DFT results

Task: estimate the transition-state theory on r2SCAN+rVV10 result for the etch step CF4(g) → CF3 (on 3 W) + F (on 1 W) (CF4 breaking its C-F bond) on bare WC(0001), ending in W (0.88 nm² cell) (remark: not checked against measurements).
Answer: log10 of the rate per vacant site in s⁻¹ for barrier crossing from the gas phase, 1 Torr and 25 °C -17.0, log10 of the rate per vacant site in s⁻¹ for barrier crossing from the gas phase, 1 Torr and 250 °C -8.0, log10 of the rate per vacant site in s⁻¹ for barrier crossing from the gas phase, 1 Torr and 600 °C -3.0, log10 k_ads→TS (s⁻¹) at 25 °C, adsorbed state as reactant -10.5 and log10 k_ads→TS (s⁻¹) at 250 °C, adsorbed state as reactant -0.3

Q: What does transition-state theory on HSE06-D3(BJ)//r2SCAN+rVV10 give for the ligand transfer F* + GeCl4 → Cl* + GeFCl3, which hands Cl to a top Zn atom (originally bonded to 5 F) on ZnF2(110) (1.65 nm² cell) (remark: r2SCAN+rVV10 missed its lab check on barriers; the products lie above the transition state)?
A: The log10 of the rate per vacant site in s⁻¹ for barrier crossing from the gas phase, 1 Torr and 150 °C is 2.7, the log10 of the rate per vacant site in s⁻¹ for barrier crossing from the gas phase, 1 Torr and 250 °C is 2.3, the log10 of the rate per vacant site in s⁻¹ for barrier crossing from the gas phase, 1 Torr and 350 °C is 2.1, the log10 k_ads→TS (s⁻¹) at 150 °C, adsorbed state as reactant is 5.6, the log10 k_ads→TS (s⁻¹) at 250 °C, adsorbed state as reactant is 6.8 and the log10 k_ads→TS (s⁻¹) at 350 °C, adsorbed state as reactant is 7.6.

Task: estimate the transition-state theory on RPBE//r2SCAN+rVV10 result for the reaction AsH3(g) + CH3* → AsH2* + CH4(g) (exchange with a surface group; the molecule's H atom bonds to the surface group's C atom, and the rest of the molecule stays on the surface) at a surface Al atom on otherwise uncovered (110) surface of AlAs (a neighbouring As bears H, 1.36 nm² cell) (remark: not checked against measurements).
Answer: log₁₀ of the rate of crossing the barrier from the gas, per free site, in s⁻¹, at p = 1 Torr and T = 400 °C -4.3, log₁₀ of the rate of crossing the barrier from the gas, per free site, in s⁻¹, at p = 1 Torr and T = 550 °C -3.2, log₁₀ of the rate of crossing the barrier from the gas, per free site, in s⁻¹, at p = 1 Torr and T = 700 °C -2.4 and log10 k_ads→TS (k in s⁻¹) at 400 °C 4.6

Q: What does transition-state theory on r2SCAN+rVV10 give for the reaction Si-O-H* + InMe3 → Si-O-InMe2* + CH4 (next cycle's ligand exchange; following O-H* + SiCl4 → O-SiCl3* + HCl and then O-SiCl3* + H2O → O-SiCl2(OH)* + HCl and then O-SiCl2(OH)* + H2O → O-SiCl(OH)2* + HCl and then O-SiCl(OH)2* + H2O → O-Si(OH)3* + HCl; the grafted Si is bonded to one O of the surface) on (101) surface of α-cristobalite SiO₂ with 4.9 Q³ silanols per nm² (1.63 nm² cell) (remark: this method missed its lab check on barriers)?
A: The base-10 logarithm of the forward reaction rate (s⁻¹ per vacant site) for the gaseous reactant at 1 Torr and 100 °C is 4.6, the base-10 logarithm of the forward reaction rate (s⁻¹ per vacant site) for the gaseous reactant at 1 Torr and 200 °C is 3.8, the base-10 logarithm of the forward reaction rate (s⁻¹ per vacant site) for the gaseous reactant at 1 Torr and 300 °C is 3.3, the base-10 logarithm of the forward reaction rate (s⁻¹ per vacant site) for the gaseous reactant at 1 Torr and 400 °C is 3.0, the log10 surface reaction rate constant (s⁻¹, from the adsorbed state, 100 °C) is 5.4 and the log10 surface reaction rate constant (s⁻¹, from the adsorbed state, 200 °C) is 7.0.

Task: estimate the transition-state theory on RPBE//r2SCAN+rVV10 result for the etch step PF3(g) → F (on 1 In) + PF2 (on 1 P) (PF3 breaking its P-F bond) on InP (110) surface, no adsorbates (1.47 nm² cell) (remark: not checked against measurements; the saddle may be that of another motion).
Answer: log10 of the rate per vacant site in s⁻¹ for barrier crossing from the gas phase, 1 Torr and 25 °C -10.8, log10 of the rate per vacant site in s⁻¹ for barrier crossing from the gas phase, 1 Torr and 250 °C -5.5 and log10 of the rate per vacant site in s⁻¹ for barrier crossing from the gas phase, 1 Torr and 600 °C -2.5

Q: What does transition-state theory on RPBE//r2SCAN+rVV10 give for the reaction O-H* + PCl3 → O-PCl2* + HCl (first ligand exchange) on hydroxylated α-Al₂O₃(0001), with 15.3 bridging OH per nm² (1.37 nm² cell) (remark: r2SCAN+rVV10 missed its lab check on barriers)?
A: The base-10 logarithm of the forward reaction rate (s⁻¹ per vacant site) for the gaseous reactant at 1 Torr and 100 °C is -13.9, the base-10 logarithm of the forward reaction rate (s⁻¹ per vacant site) for the gaseous reactant at 1 Torr and 200 °C is -10.6, the base-10 logarithm of the forward reaction rate (s⁻¹ per vacant site) for the gaseous reactant at 1 Torr and 300 °C is -8.5 and the base-10 logarithm of the forward reaction rate (s⁻¹ per vacant site) for the gaseous reactant at 1 Torr and 400 °C is -6.9.

Task: estimate the transition-state theory on r2SCAN+rVV10 result for the ligand transfer F* + GeCl4 → Cl* + GeFCl3, which hands Cl to a top Si atom (originally bonded to 3 N and 1 F) on β-Si3N4(0001) with 6.0 F and 6.0 NH per nm² (1.50 nm² cell) (remark: this method missed its lab check on barriers).
Answer: log10 of the rate per vacant site in s⁻¹ for barrier crossing from the gas phase, 1 Torr and 150 °C -24.7, log10 of the rate per vacant site in s⁻¹ for barrier crossing from the gas phase, 1 Torr and 250 °C -19.8, log10 of the rate per vacant site in s⁻¹ for barrier crossing from the gas phase, 1 Torr and 350 °C -16.4, log10 k_ads→TS (s⁻¹) at 150 °C, adsorbed state as reactant -17.8, log10 k_ads→TS (s⁻¹) at 250 °C, adsorbed state as reactant -12.1 and log10 k_ads→TS (s⁻¹) at 350 °C, adsorbed state as reactant -8.3

Task: estimate the transition-state theory on RPBE//r2SCAN+rVV10 result for the etch step (*Si)2(*SiH)SiH + CF3(g) → (*Si)2(*SiH)Si• + CHF3(g) (CF3• taking H) on Si(100)-(2×1), with one H on each dimer atom (1.18 nm² cell) (remark: r2SCAN+rVV10 missed its lab check on barriers; semilocal DFT tends to lower or remove radicals' barriers).
Answer: base-10 logarithm of the reaction rate in s⁻¹ per unoccupied site, starting from the gaseous reactant at 1 Torr and 25 °C -0.6, base-10 logarithm of the reaction rate in s⁻¹ per unoccupied site, starting from the gaseous reactant at 1 Torr and 250 °C 0.8 and base-10 logarithm of the reaction rate in s⁻¹ per unoccupied site, starting from the gaseous reactant at 1 Torr and 600 °C 1.8

Q: What does transition-state theory on HSE06-D3(BJ)//r2SCAN+rVV10 give for the ligand transfer F* + SiFCl3 → Cl* + SiF2Cl2, which hands Cl to a top Hf atom (originally bonded to 5 F and 3 O) on fluorinated monoclinic HfO2(-111), with 18.3 F per nm² (1.31 nm² cell) (remark: r2SCAN+rVV10 missed its lab check on barriers; the barrier may be largely the molecule's release from another site; the products lie above the transition state; the starting site has a lower form; the surface is metastable, as it has a lower form)?
A: The log10 of the rate per vacant site in s⁻¹ for barrier crossing from the gas phase, 1 Torr and 150 °C is -7.0, the log10 of the rate per vacant site in s⁻¹ for barrier crossing from the gas phase, 1 Torr and 250 °C is -5.7, the log10 of the rate per vacant site in s⁻¹ for barrier crossing from the gas phase, 1 Torr and 350 °C is -4.8, the log10 k_ads→TS (s⁻¹) at 150 °C, adsorbed state as reactant is -2.3, the log10 k_ads→TS (s⁻¹) at 250 °C, adsorbed state as reactant is 0.4 and the log10 k_ads→TS (s⁻¹) at 350 °C, adsorbed state as reactant is 2.2.

Task: estimate the transition-state theory on r2SCAN+rVV10 result for the reaction N-Ga(NMe2)2* + NH3 → N-Ga(NH2)(NMe2)* + HNMe2 (co-reactant's ligand exchange; following N-H* + Ga(NMe2)3 → N-Ga(NMe2)2* + HNMe2; the grafted Ga is bonded to one NH and one NH2 of the surface) on (101̄0)-oriented GaN functionalized with a single NH₂ at every surface Ga site and a single H at every surface N site (0.99 nm² cell) (remark: this method missed its lab check on barriers; a higher saddle may lie on the way; the products lie above the transition state).
Answer: base-10 logarithm of the forward reaction rate (s⁻¹ per vacant site) for the gaseous reactant at 1 Torr and 100 °C 1.1, base-10 logarithm of the forward reaction rate (s⁻¹ per vacant site) for the gaseous reactant at 1 Torr and 200 °C 1.3, base-10 logarithm of the forward reaction rate (s⁻¹ per vacant site) for the gaseous reactant at 1 Torr and 300 °C 1.4, base-10 logarithm of the forward reaction rate (s⁻¹ per vacant site) for the gaseous reactant at 1 Torr and 400 °C 1.6, log10 surface reaction rate constant (s⁻¹, from the adsorbed state, 100 °C) 2.9 and log10 surface reaction rate constant (s⁻¹, from the adsorbed state, 200 °C) 4.9

Task: estimate the transition-state theory on r2SCAN+rVV10 result for the reaction N-H* + Si2Cl6 → N-Si(SiCl3)Cl2* + HCl (first ligand exchange; SiCl3 = trichlorosilyl) on TiN(111), with a full layer of NH in the places of the next N (0.93 nm² cell) (remark: this method missed its lab check on barriers; a lower path may exist).
Answer: log₁₀ of the rate of crossing the barrier from the gas, per free site, in s⁻¹, at p = 1 Torr and T = 100 °C -11.9, log₁₀ of the rate of crossing the barrier from the gas, per free site, in s⁻¹, at p = 1 Torr and T = 200 °C -9.5, log₁₀ of the rate of crossing the barrier from the gas, per free site, in s⁻¹, at p = 1 Torr and T = 300 °C -7.9, log₁₀ of the rate of crossing the barrier from the gas, per free site, in s⁻¹, at p = 1 Torr and T = 400 °C -6.8, log10 k_ads→TS (k in s⁻¹) at 100 °C -6.0 and log10 k_ads→TS (k in s⁻¹) at 200 °C -2.3

Q: What does transition-state theory on RPBE//r2SCAN+rVV10 give for the reaction TiCl4 → TiCl3* + Cl* (dissociative adsorption) on clean Ag(111) (1.15 nm² cell) (remark: r2SCAN+rVV10 missed its lab check on barriers; a structure isn't fully relaxed)?
A: The log₁₀ of the rate of crossing the barrier from the gas, per free site, in s⁻¹, at p = 1 Torr and T = 100 °C is -17.0, the log₁₀ of the rate of crossing the barrier from the gas, per free site, in s⁻¹, at p = 1 Torr and T = 200 °C is -13.0, the log₁₀ of the rate of crossing the barrier from the gas, per free site, in s⁻¹, at p = 1 Torr and T = 300 °C is -10.4 and the log₁₀ of the rate of crossing the barrier from the gas, per free site, in s⁻¹, at p = 1 Torr and T = 400 °C is -8.6.

Q: What does transition-state theory on rev-vdW-DF2//r2SCAN+rVV10 give for the etch step (*Ge)(*Si)GeF2 + HF(g) → (*Ge)GeF3 + *SiH (HF breaking the Ge-Si back bond; once the site has reacted with 1 F2) on (100)-oriented Si₀.₅Ge₀.₅ with a 2×1 surface whose dimer atoms each carry one F (at the Ge that starts bonded to F at 1.72, F at 1.78, Si at 2.40 and Ge at 2.43 Å, whose 2.40 Å bond breaks, 1.22 nm² cell) (remark: r2SCAN+rVV10 missed its lab check on barriers; one random arrangement of the alloy)?
A: The base-10 logarithm of the reaction rate in s⁻¹ per unoccupied site, starting from the gaseous reactant at 1 Torr and 25 °C is -19.5, the base-10 logarithm of the reaction rate in s⁻¹ per unoccupied site, starting from the gaseous reactant at 1 Torr and 250 °C is -10.0, the base-10 logarithm of the reaction rate in s⁻¹ per unoccupied site, starting from the gaseous reactant at 1 Torr and 600 °C is -4.8, the log10 of the elementary-step rate constant in s⁻¹ from the adsorbed state at T = 25 °C is -16.5, the log10 of the elementary-step rate constant in s⁻¹ from the adsorbed state at T = 250 °C is -4.0 and the log10 of the elementary-step rate constant in s⁻¹ from the adsorbed state at T = 600 °C is 2.7.

Task: estimate the transition-state theory on rev-vdW-DF2//r2SCAN+rVV10 result for the ligand transfer F* + AlCl(CH3)2 → Cl* + AlF(CH3)2, which hands Cl to a top Hf atom (originally bonded to 6 F) on amorphous HfOF2 (1.39 nm² cell) (remark: r2SCAN+rVV10 missed its lab check on barriers; a lower path may exist; one site of one small amorphous model; the barrier may be largely the molecule's release from another site; the products lie above the transition state).
Answer: log10 of the rate per vacant site in s⁻¹ for barrier crossing from the gas phase, 1 Torr and 350 °C 3.4, log10 k_ads→TS (s⁻¹) at 150 °C, adsorbed state as reactant 0.3, log10 k_ads→TS (s⁻¹) at 250 °C, adsorbed state as reactant 2.5 and log10 k_ads→TS (s⁻¹) at 350 °C, adsorbed state as reactant 3.9

Q: What does transition-state theory on rev-vdW-DF2//r2SCAN+rVV10 give for the ligand transfer F* + SiCl2(CH3)2 → Cl* + SiFCl(CH3)2, which hands Cl to a top Ca atom (originally bonded to 7 F) on CaF₂(111) facet (1.52 nm² cell) (remark: r2SCAN+rVV10 missed its lab check on barriers; a lower path may exist)?
A: The log10 of the rate per vacant site in s⁻¹ for barrier crossing from the gas phase, 1 Torr and 150 °C is -3.4, the log10 of the rate per vacant site in s⁻¹ for barrier crossing from the gas phase, 1 Torr and 250 °C is -2.8, the log10 of the rate per vacant site in s⁻¹ for barrier crossing from the gas phase, 1 Torr and 350 °C is -2.3, the log10 k_ads→TS (s⁻¹) at 150 °C, adsorbed state as reactant is 4.9, the log10 k_ads→TS (s⁻¹) at 250 °C, adsorbed state as reactant is 6.2 and the log10 k_ads→TS (s⁻¹) at 350 °C, adsorbed state as reactant is 7.1.

Task: estimate the transition-state theory on r2SCAN+rVV10 result for the reaction O-In(acac)2* + H2O → O-In(OH)(acac)* + Hacac (co-reactant's ligand exchange; following O-H* + In(acac)3 → O-In(acac)2* + Hacac; the grafted In is bonded to one O and one OH of the surface) on wurtzite-phase ZnO(0001) ALD starting surface with 5.6 bridging hydroxyls (OH) per nm² (1.08 nm² cell) (remark: this method missed its lab check on barriers; a lower path may exist; the polar slab has an unscreened field; the products lie above the transition state).
Answer: log₁₀ of the rate of crossing the barrier from the gas, per free site, in s⁻¹, at p = 1 Torr and T = 200 °C 2.9, log₁₀ of the rate of crossing the barrier from the gas, per free site, in s⁻¹, at p = 1 Torr and T = 300 °C 2.7, log₁₀ of the rate of crossing the barrier from the gas, per free site, in s⁻¹, at p = 1 Torr and T = 400 °C 2.5, log₁₀ of the first-order rate constant for crossing the barrier from an intermediate, in s⁻¹, at 100 °C -0.2, log₁₀ of the first-order rate constant for crossing the barrier from an intermediate, in s⁻¹, at 200 °C 2.7 and log₁₀ of the first-order rate constant for crossing the barrier from an intermediate, in s⁻¹, at 300 °C 4.6